First-principles data

PET-MAD-S 1.6 (machine-learned potential) gives BiTeF in P6₃mc, hexagonal an atomic volume of 28.0 Å^3/atom.
r²SCAN-L predicts that CdHg₃SSe₃ in Pm, monoclinic has a ΔH_f of -0.30 eV/atom.
r²SCAN predicts that MgRh₂In in Fm3̄m, cubic has an atomic volume of 15.6 Å^3/atom.
PBEsol gives MgPd₃Co₂ in P3̄m1, trigonal a ΔH_f of -0.07 eV/atom.
PET-MAD-S 1.6 (machine-learned potential) predicts that Ga₄BP₅ in I4̄, tetragonal has an atomic volume of 18.1 Å^3/atom.
AM05 gives Rb₂HfCl₄Br₂ in I4/mmm, tetragonal (remark: doubtful) a m_e* of 1.54 m_e.
PBEsol gives Ba₂SH₂ in P3̄m1, trigonal (at p = 6 GPa) a lowest zone-center optical phonon frequency (negative if imaginary) of 81.51 cm-1, a mean high-frequency relative permittivity of 4.814, an orientationally averaged refractive index in the long-wavelength limit of 2.194 and a double refraction (n_e − n_o) of 0.015.
PBEsol gives FrCs₃Br₄ in Cmmm, orthorhombic (-2.25% biaxial strain parallel to (010), zero out-of-plane strain) (remark: without LO-TO splitting) a top zone-centre optical mode of 91 cm-1.